## Hf5Si4 (P41212)
r2SCAN+SOC results
remark: doubtful: it includes the strain energy of another functional's geometry
formation energy per atom: -0.85 eV atom⁻¹

## cubic Ti₄Ag₄Cu₄Al₃Ga (P4̄3m, No. 215)
PET-OMAD-S (machine-learned potential) results
formation energy per atom: -0.17 eV atom⁻¹

## orthorhombic MgZnCdSe₂Te (Cmc2₁, No. 36)
MACE-MPA-0 (machine-learned potential) results
formation energy per atom: -0.80 eV atom⁻¹

## rhombohedral Pb₅STe₄ (R3̄m, No. 166)
PBEsol results
formation energy per atom: -0.40 eV atom⁻¹

## monoclinic magnesium hafnium titanium oxide (Mg₂HfTi₃O₁₀) (Cm, No. 8)
r2SCAN results
formation energy per atom: -3.40 eV atom⁻¹

## rhombohedral nickel subsulfide
PBEsol results
formation energy per atom: -0.47 eV atom⁻¹
measured: formation enthalpy -203 kJ/mol (trigonal, 298 K)

## YMnNiGe2 (I-4m2)
LDA results
remark: doubtful: it includes the strain energy of another functional's geometry
formation energy per atom: -0.52 eV atom⁻¹

## hexagonal intermetallic CaIr₂Al₉ (P6/mmm, No. 191)
HSE06 results
remark: doubtful: it includes the strain energy of another functional's geometry
formation energy per atom: -0.62 eV atom⁻¹